DFT results

- Hf2MoAl3 (space group R-3m): PBEsol resistivity ρ at 300 K 48.9 μΩ cm
- MgIrNi2C (space group P4/mmm): PBEsol resistivity ρ at 300 K 35.3 μΩ cm
- VMoN (space group P31m), on the lattice of TiMoN: PBEsol resistivity ρ at 300 K 71.2 μΩ cm
- TiHfC2 (space group R-3m), on the lattice of TiVC2: PBEsol resistivity ρ at 300 K 6.8 μΩ cm
- Sc3Ir2Cu (space group P4/mmm): PBEsol resistivity ρ at 300 K 12.0 μΩ cm
- TiMoCu2Ge4 (space group P4mm): r2SCAN (remark: doubtful) resistivity ρ at 300 K 76.1 μΩ cm
- YCuInAl4 (space group P4/mmm): r2SCAN resistivity ρ at 300 K 17.2 μΩ cm
- LuCo2BGe (space group I4mm), on the lattice of LaCo2BGe: PBEsol resistivity ρ at 300 K 31.3 μΩ cm
- WVN (space group P2/m): PBEsol resistivity ρ at 300 K 48.0 μΩ cm
- Cu2Ni (space group Cmcm): r2SCAN resistivity ρ at 300 K 2.6 μΩ cm
- Ba2SrNa (space group Cmmm): PBEsol (remark: doubtful: it relaxed to a cell whose proportions differ from the given one's by over 8%) resistivity ρ at 300 K 67.5 μΩ cm
- Sc2NbB6 (space group P6/mmm): PBEsol resistivity ρ at 300 K 7.8 μΩ cm